Calculated properties

r2SCAN meta-GGA gives Sr₄Au₅Ge₃ (Cm, #8) a volume of 23.9 Å³ per atom.
r2SCAN meta-GGA gives Cu₂Si (Cmmm, #65) a volume of 11.9 Å³ per atom.